{"compound": "Hf(Se1−xOx)2 (x = 0.037)", "space_group": "P-3m1", "system": "substitutionally disordered alloy", "method": "r²SCAN+rVV10", "remark": "The cell didn't keep the structure that is given, since its atoms moved up to 0.9 Å from their sites, so its values are those of a distorted form", "average Hf–Se bond length [Å]": 2.67, "average Hf–O bond length [Å]": 2.10}
{"compound": "cubic GeTe", "space_group": "Fm-3m", "system": "(110) surface, ending in half a plane of GeTe over GeTe, from the bulk band edges", "method": "r²SCAN+rVV10", "EA [eV]": 4.2, "measured": "GeTe (R3m): electron affinity 4.2 eV (2e+20 carriers per cm³, from Al-Al2O3-GeTe junction, tunnelling)"}
{"compound": "(001)-oriented orthorhombic Sr3CaCu4O8 surface", "space_group": "Pmmm", "system": "terminated by CuO over SrO, CuO and CaO, from the bulk band edges", "method": "DFT (r2SCAN)", "EA [eV]": 5.9}
{"compound": "trigonal BaSrZn2O2Se2", "space_group": "P3m1", "system": "Li substituting for Sr", "method": "r²SCAN with HSE06 band edges", "remark": "further charges may be stable", "emission FWHM at 300 K for electron capture in charge state 0 [eV]": 0.45}
{"compound": "CeHf7O16", "space_group": "P1", "system": "neutral Hf vacancy, site 1a at 0.54 0.52 0.45, Hf-rich", "method": "DFT (r2SCAN)", "formation enthalpy [eV]": 14.8}
{"compound": "ZnRh2O4 spinel", "system": "vanadium substituting for Rh", "method": "r²SCAN with HSE06 band edges", "emission FWHM at 300 K for electron capture in charge state +1 [eV]": 0.34}
{"compound": "Ba2MgSeO6", "space_group": "Fm-3m", "system": "(100) surface, ending in O over 2 Ba, from the bulk band edges", "method": "hybrid DFT (HSE06)", "EA [eV]": 1.8}
{"compound": "monoclinic NaMn3Br8", "space_group": "C2/m", "method": "r²SCAN+U+rVV10", "theoretical band gap [eV]": 0.0}
{"compound": "monoclinic YSeF", "space_group": "P2_1/m", "system": "Br substituting for Se, 2e (0.16, 0.25, 0.99)", "method": "r²SCAN with HSE06 band edges", "remark": "further charges may be stable", "no. of unpaired e⁻ (charge +1)": 0.00, "no. of unpaired e⁻ (charge 0)": 1}
{"compound": "YxBi1−xF3 (x = 0.25)", "space_group": "Pnma", "system": "substitutionally disordered alloy", "method": "DFT (r2SCAN)", "heat of formation [eV per atom]": -3.1}
{"compound": "(10-1)-oriented monoclinic BaV3O8 surface", "space_group": "P2_1/m", "system": "terminated by O over V, O, 2 O and VO2", "method": "r²SCAN+U", "vertical relaxation of surface oxygen (negative towards the centre of the slab) [Å]": 0.66}
{"compound": "(110)-oriented orthorhombic Ru3Al2B2 surface", "space_group": "Cmmm", "system": "terminated by Al over B", "method": "DFT (r2SCAN)", "isotropic part of the surface stress tensor (positive for tension) [N/m]": 1.8}
{"compound": "tetragonal In3AlSb4", "space_group": "I-42m", "system": "neutral Sb vacancy, Sb-rich", "method": "r²SCAN+rVV10", "formation energy before geometry optimization [eV]": 3.54, "net moment change [μB]": 0.9}
{"compound": "(10-11)-oriented rhombohedral V3Cr3Ga2 surface", "space_group": "R32", "system": "terminated by VCrGa over Cr", "method": "DFT (r2SCAN)", "workfunction [eV]": 4.5}
{"compound": "geversite (PtSb2)", "system": "(111) slab, terminated by 3 Sb over Sb", "method": "DFT (r2SCAN)", "isotropic part of the surface stress tensor (positive for tension) [N/m]": 1.5}
{"compound": "zinc blende SiGe", "space_group": "F-43m", "system": "defect pair of Sb substituting for Si and P substituting for Ge, chemically ordered alloy", "method": "DFT (r2SCAN)", "remark": "P_Ge–Sb_Si(+2) can rearrange into a lower defect", "(+/2+) defect level above the top of the valence band [eV]": 0.31}